Calculations on YSn3 in Fm-3m (on the lattice of YCd3) with rev-vdW-DF2 yield a DOS near E_F (about ±0.2 eV) of 0.732 states/eV per atom, a c11 of 31.95 GPa, a c12 of 163.8 GPa and a c44 of 16.52 GPa.